La$_2$Cu$_2$O$_5$(100) slab [No. 55], d$_{slab}$ = 10.8 Å
functional: vdW-DF3-opt1
remark: doubtful: it includes the strain energy of another functional's geometry
surface energy: 1.73 J/m²